ABC-type thermal ALD of Rh on Rh(111) (A = Rh(C2H4)2Cp, B = HI, C = H2), doses: 10 Pa for 2 s then 100 Pa for 10 s then 100 Pa for 10 s, with 5 s purges by a mean-field microkinetic model on optB88-vdW//rev-vdW-DF2 (worse than guessing on published processes) (remark: this model missed its lab check; the model has no sink for the precursor's carbon, so any that stays limits growth; no growth of Rh, with solid C favoured; that may be false, as this functional puts deposition too far uphill) => net areal density of Rh atoms added per cycle at 100 °C 0.068 atoms/nm²